First-principles data

geikielite (TiMgO3) was studied in r²SCAN+rVV10, where its calculated density equals 3.93 g/cc, its energy above the lowest-energy combination of other phases equals -28 meV per atom and its E_coh equals 6.35 eV atom⁻¹. In the lab, it shows a density of 3.85 g/cm³. rhombohedral SnCaTe2 (No. 166) was studied in DFT (r2SCAN), where its calculated density equals 5.21 g/cc, its energy above the lowest-energy combination of other phases equals 47 meV per atom and its E_coh equals 3.51 eV atom⁻¹. Within DFT (r2SCAN), rhombohedral Ga4CdAs4S (No. 160) is found to have a calculated density of 5.17 g/cc, an energy above the lowest-energy combination of other phases of 7 meV per atom and an E_coh of 3.20 eV atom⁻¹. Within DFT (r2SCAN), trigonal Zn2SrP2 (No. 164) is found to have a calculated density of 4.55 g/cc, an energy above the lowest-energy combination of other phases of -98 meV per atom and an E_coh of 3.14 eV atom⁻¹. Within DFT (r2SCAN), tetragonal Ir2Ti2Y (No. 139) is found to have a calculated density of 9.85 g/cc, an energy above the lowest-energy combination of other phases of -34 meV per atom, an E_coh of 6.45 eV atom⁻¹ and a density of states at the Fermi level of 0.93 per eV per atom. ZrPdCu (P4/nmm) was studied in r²SCAN+rVV10, where its calculated density equals 8.94 g/cc, its energy above the lowest-energy combination of other phases equals 25 meV per atom, its E_coh equals 5.34 eV atom⁻¹ and its density of states at the Fermi level equals 0.38 per eV per atom. Within DFT (r2SCAN), cubic Zn2Zr3O (No. 213) is found to have a calculated density of 7.20 g/cc, an energy above the lowest-energy combination of other phases of 57 meV per atom, an E_coh of 4.94 eV atom⁻¹ and a density of states at the Fermi level of 0.69 per eV per atom. Within DFT (r2SCAN), monoclinic CdCu2SiTeS3 (No. 8) is found to have a calculated density of 4.85 g/cc, an energy above the lowest-energy combination of other phases of 59 meV per atom and an E_coh of 3.58 eV atom⁻¹.